Calculated properties

At the HSE06 hybrid DFT level, Nd3CuGeS7 in P63 shows an ε∞ of 6.57, a refraction index of 2.56, a birefringence Δn of 0.050, an electronic zero-frequency reflectivity R(0) of 0.192 and an electronic polarizability αe of 40.9 Å³ per formula unit.

According to HSE06 hybrid DFT, rhombohedral magnesium zirconium nitride (MgZrN2) in R-3m, #166 has an ε∞ of 7.10, a refraction index of 2.67, a birefringence Δn of 0.359, an electronic zero-frequency reflectivity R(0) of 0.206 and an electronic polarizability αe of 7.34 Å³ per formula unit.

At the HSE06 hybrid DFT level, rhombohedral rubidium cerium selenide (RbCeSe2) in R-3m, #166 shows an ε∞ of 4.71, a refraction index of 2.17, a birefringence Δn of 0.253, an electronic zero-frequency reflectivity R(0) of 0.136 and an electronic polarizability αe of 17.4 Å³ per formula unit.

At the HSE06 hybrid DFT level, trigonal magnesium cobalt fluoride (MgCoF6) in P-31c, #163 shows an ε∞ of 2.64, a refraction index of 1.63, a birefringence Δn of 0.003, an electronic zero-frequency reflectivity R(0) of 0.057 and an electronic polarizability αe of 7.37 Å³ per formula unit.

According to HSE06 hybrid DFT, delafossite copper gallium oxide in R-3m, #166 has an ε∞ of 4.75, a refraction index of 2.18, a birefringence Δn of 0.238, an electronic zero-frequency reflectivity R(0) of 0.138 and an electronic polarizability αe of 5.78 Å³ per formula unit.

According to r2SCAN meta-GGA, monoclinic CsC2AsH6Se2 in C2/c, #15 has an ε∞ of 3.18, an ε_ionic of 1.66, a refraction index of 1.78, a birefringence Δn of 0.195, an electronic zero-frequency reflectivity R(0) of 0.079 and an electronic polarizability αe of 22.3 Å³ per formula unit.

At the HSE06 hybrid DFT level, orthorhombic magnesium zinc tin fluoride (Mg2ZnSnF8) in Cmmm, #65 shows an ε∞ of 2.43, a refraction index of 1.56, a birefringence Δn of 0.061, an electronic zero-frequency reflectivity R(0) of 0.048 and an electronic polarizability αe of 11.9 Å³ per formula unit.

At the r2SCAN meta-GGA level, orthorhombic Al4CO4 (aluminum tetraoxycarbide) in Cmc21, #36 shows an ε∞ of 3.14, an ε_ionic of 2.79, a refraction index of 1.77, a birefringence Δn of 0.030, an electronic zero-frequency reflectivity R(0) of 0.078 and an electronic polarizability αe of 11.1 Å³ per formula unit. In the lab, Al4CO4 (orthorhombic) shows a refractive index of 1.985 (at 589 nm, least principal value).

According to HSE06 hybrid DFT, K2ZnF4 in I4/mmm has an ε∞ of 2.03, a refraction index of 1.43, a birefringence Δn of 0.005, an electronic zero-frequency reflectivity R(0) of 0.031 and an electronic polarizability αe of 6.54 Å³ per formula unit.

At the HSE06 hybrid DFT level, rhombohedral SmZnPO in R-3m, #166 shows an ε∞ of 7.28, a refraction index of 2.70, a birefringence Δn of 0.139, an electronic zero-frequency reflectivity R(0) of 0.211 and an electronic polarizability αe of 11.1 Å³ per formula unit.

At the r2SCAN meta-GGA level, rhombohedral Ba9Sc2Si6O24 in R-3, #148 shows an ε∞ of 3.35, an ε_ionic of 11.8, a refraction index of 1.83, a birefringence Δn of 0.012, an electronic zero-frequency reflectivity R(0) of 0.086 and an electronic polarizability αe of 64.9 Å³ per formula unit.

At the r2SCAN and r2SCAN+rVV10 level, monoclinic C4H6DyFO6 in C2/m, #12 (remark: has imaginary modes) shows an ε∞ of 2.59, a refraction index of 1.61, a birefringence Δn of 0.175, an electronic zero-frequency reflectivity R(0) of 0.055, an electronic polarizability αe of 13.9 Å³ per formula unit and a max. polar LO freq. of 3545 cm⁻¹.

According to r2SCAN meta-GGA, rhombohedral KAuF6 (potassium hexafluoroaurate) in R-3m, #166 (remark: has imaginary modes) has an ε∞ of 2.45, a refraction index of 1.57, a birefringence Δn of 0.056, an electronic zero-frequency reflectivity R(0) of 0.049, an electronic polarizability αe of 9.40 Å³ per formula unit and a max. polar LO freq. of 661 cm⁻¹.

According to r2SCAN meta-GGA, monoclinic BiMoO4F in C2/m, #12 has an ε∞ of 3.70, an ε_ionic of 14.9, a refraction index of 1.92, a birefringence Δn of 0.086, an electronic zero-frequency reflectivity R(0) of 0.100 and an electronic polarizability αe of 14.0 Å³ per formula unit.

At the HSE06 hybrid DFT level, trigonal potassium platinum carbide (K2PtC2) in P-3m1, #164 shows an ε∞ of 5.50, a refraction index of 2.34, a birefringence Δn of 1.420, an electronic zero-frequency reflectivity R(0) of 0.162 and an electronic polarizability αe of 17.0 Å³ per formula unit.

At the r2SCAN meta-GGA level, Y2BeO4 in Pnma shows an ε∞ of 3.52, an ε_ionic of 9.51, a refraction index of 1.88, a birefringence Δn of 0.032, an electronic zero-frequency reflectivity R(0) of 0.093 and an electronic polarizability αe of 9.90 Å³ per formula unit.

According to r2SCAN and r2SCAN+rVV10, orthorhombic In2S3 (indium sulfide) in Imm2, #44 has an ε∞ of 5.61, an ε_ionic of 6.19, a refraction index of 2.37, a birefringence Δn of 0.053, an electronic zero-frequency reflectivity R(0) of 0.165 and an electronic polarizability αe of 18.7 Å³ per formula unit. In experiments on In2S3 (I41/amd), the electronic permittivity is 6.5. In experiments on In2S3 (γ, P-3m1), the refractive index is 3.06 (300 K, As-doped).

According to r2SCAN meta-GGA, Ca4SbPO in I4mm has an ε∞ of 7.01, an ε_ionic of 12.9, a refraction index of 2.65, a birefringence Δn of 0.074, an electronic zero-frequency reflectivity R(0) of 0.204 and an electronic polarizability αe of 26.6 Å³ per formula unit.

According to HSE06 hybrid DFT, orthorhombic silver indium hafnium sulfide (AgInHfS4) in Imma, #74 has an ε∞ of 6.91, a refraction index of 2.63, a birefringence Δn of 0.109, an electronic zero-frequency reflectivity R(0) of 0.202 and an electronic polarizability αe of 24.9 Å³ per formula unit.

At the r2SCAN and r2SCAN+rVV10 level, triclinic Li3VO4·8H2O in P1, #1 shows an ε∞ of 2.38, an ε_ionic of 2.85, a refraction index of 1.54, a birefringence Δn of 0.018, an electronic zero-frequency reflectivity R(0) of 0.045 and an electronic polarizability αe of 20.5 Å³ per formula unit.

At the r2SCAN+U and HSE06 level, hexagonal barium iron oxide (BaFe4O7) in P63/m, #176 shows an ε∞ of 4.64, an ε_ionic of 9.88, a refraction index of 2.15, a birefringence Δn of 0.032, an electronic zero-frequency reflectivity R(0) of 0.134 and an electronic polarizability αe of 20.9 Å³ per formula unit.

At the HSE06 hybrid DFT level, pyrite iron disulfide shows an ε∞ of 9.97, a refraction index of 3.16, a birefringence Δn of 0.000, an electronic zero-frequency reflectivity R(0) of 0.269 and an electronic polarizability αe of 7.05 Å³ per formula unit. When it is measured, the electronic permittivity is 19.8 (298 K) and the refractive index is 2.6 (at 550 nm).

At the r2SCAN+U and HSE06 level, double perovskite Sm2CoMnO6 shows an ε∞ of 5.66, an ε_ionic of 12.0, a refraction index of 2.38, a birefringence Δn of 0.041, an electronic zero-frequency reflectivity R(0) of 0.166 and an electronic polarizability αe of 16.5 Å³ per formula unit.

At the HSE06 hybrid DFT level, cubic double perovskite strontium nickel molybdate shows an ε∞ of 4.73, a refraction index of 2.17, a birefringence Δn of 0.000, an electronic zero-frequency reflectivity R(0) of 0.137 and an electronic polarizability αe of 16.2 Å³ per formula unit.

At the HSE06 hybrid DFT level, BiGaSnO5 in C2/c shows an ε∞ of 4.50, a refraction index of 2.12, a birefringence Δn of 0.120, an electronic zero-frequency reflectivity R(0) of 0.129 and an electronic polarizability αe of 13.7 Å³ per formula unit.

According to HSE06 hybrid DFT, monoclinic strontium rhodium titanium oxide (Sr4RhTi3O12) in C2/m, #12 has an ε∞ of 5.94, a refraction index of 2.44, a birefringence Δn of 0.138, an electronic zero-frequency reflectivity R(0) of 0.175 and an electronic polarizability αe of 35.4 Å³ per formula unit.

At the HSE06 hybrid DFT level, rhombohedral BaFe2O(BO3)2 in R32, #155 shows an ε∞ of 2.88, a refraction index of 1.70, a birefringence Δn of 0.060, an electronic zero-frequency reflectivity R(0) of 0.067 and an electronic polarizability αe of 17.9 Å³ per formula unit.

At the r2SCAN meta-GGA level, orthorhombic Cu2HgSiSe2S2 in Fmm2, #42 shows an ε∞ of 9.54, an ε_ionic of 5.35, a refraction index of 3.09, a birefringence Δn of 0.304, an electronic zero-frequency reflectivity R(0) of 0.261 and an electronic polarizability αe of 29.5 Å³ per formula unit.

According to r2SCAN meta-GGA, CaZn2As2 in P-3m1 has an ε∞ of 10.8, an ε_ionic of 8.05, a refraction index of 3.29, a birefringence Δn of 0.120, an electronic zero-frequency reflectivity R(0) of 0.285 and an electronic polarizability αe of 19.0 Å³ per formula unit.

At the HSE06 hybrid DFT level, LaMoO4 in I41/a shows an ε∞ of 4.44, a refraction index of 2.11, a birefringence Δn of 0.028, an electronic zero-frequency reflectivity R(0) of 0.127 and an electronic polarizability αe of 10.9 Å³ per formula unit.

According to HSE06 hybrid DFT, monoclinic TiGe2F8 in C2/m, #12 has an ε∞ of 2.85, a refraction index of 1.69, a birefringence Δn of 0.124, an electronic zero-frequency reflectivity R(0) of 0.066 and an electronic polarizability αe of 14.3 Å³ per formula unit.

At the HSE06 hybrid DFT level, orthorhombic PbZrO3 (lead zirconate) in Pba2, #32 shows an ε∞ of 5.11, a refraction index of 2.26, a birefringence Δn of 0.029, an electronic zero-frequency reflectivity R(0) of 0.149 and an electronic polarizability αe of 10.1 Å³ per formula unit. Experimentally, PbZrO3 (Pbam) has an electronic permittivity of 4.8 and a refractive index of 2.18 (at 589 nm, middle principal value).